Computed values

At the r2SCAN+rVV10 level, trigonal ZnMnB4C16N16 in P-3m1 (remark: the magnetic order is undecided) shows a largest atomic moment of 4.19 μB, a magnetisation of 0.10 T and a lead of parallel spins over the best other order of -1 meV per magnetic atom. At the r²SCAN level, HfW23N48 in C222 (remark: the magnetic order is undecided) shows a largest atomic moment of 0.13 μB, a magnetisation of 0.01 T and a size of the spin polarisation at Fermi level of 61 %. At the r²SCAN level, η-W3Mn3C shows a largest atomic moment of 2.90 μB, a magnetisation of 0.40 T and a size of the spin polarisation at Fermi level of 10 %. According to r²SCAN, CeNiIn in P-62m (remark: the magnetic order is undecided) has a largest atomic moment of 0.81 μB, a magnetisation of 0.12 T, a size of the spin polarisation at Fermi level of 50 % and a lead of parallel spins over the best other order of 0.0 meV per magnetic atom. At the r²SCAN level, tetragonal Bi31RhO32Se16 in P4mm shows a largest atomic moment of 2.16 μB, a magnetisation of 0.00 T and a lead of parallel spins over the best other order of -5 meV per magnetic atom. According to r2SCAN+U, La4Ni3O8 in I4/mmm has a largest atomic moment of 1.39 μB, a magnetisation of 0.00 T and a lead of parallel spins over the best other order of -64 meV per magnetic atom. According to r²SCAN, trigonal VFe3Si2 in P-3m1 has a largest atomic moment of 1.40 μB, a magnetisation of 0.00 T, a size of the spin polarisation at Fermi level of 0.00 % and a lead of parallel spins over the best other order of -28 meV per magnetic atom. According to r²SCAN, tetragonal UTi4N4 in I4/m has a largest atomic moment of 1.55 μB and a lead of parallel spins over the best other order of -11 meV per magnetic atom. At the r²SCAN level, monoclinic Mg3Co2O7 in P2/c shows a largest atomic moment of 0.76 μB, a magnetisation of 0.00 T and a lead of parallel spins over the best other order of -6 meV per magnetic atom. At the r²SCAN level, orthorhombic TcFe14Co in Cmmm shows a largest atomic moment of 2.84 μB, a magnetisation of 2.34 T, a size of the spin polarisation at Fermi level of 13 % and a lead of parallel spins over the best other order of 92 meV per magnetic atom. At the r²SCAN level, SrNi3 in P63/mmc (remark: the magnetic order is undecided) shows a largest atomic moment of 0.45 μB, a magnetisation of 0.00 T, a size of the spin polarisation at Fermi level of 0.00 % and a lead of parallel spins over the best other order of 0.0 meV per magnetic atom. At the r²SCAN level, Li4Cu3Mn3Sb2O16 in Cm (remark: the magnetic order is undecided) shows a largest atomic moment of 2.52 μB, a magnetisation of 0.00 T and a lead of parallel spins over the best other order of -20 meV per magnetic atom.